DFT results

optB88-vdW//rev-vdW-DF2 gives MoOCl3 adsorbed on Mo(110) with a precoverage of 7.1 CH3 nm⁻² (1.12 nm² cell) (remark: the same calculation in rev-vdW-DF2 missed its lab check on clean surfaces; the layer rearranges into a higher form than its reference, and a lower one may exist) an adsorption energy (negative if bound) of -2.67 eV.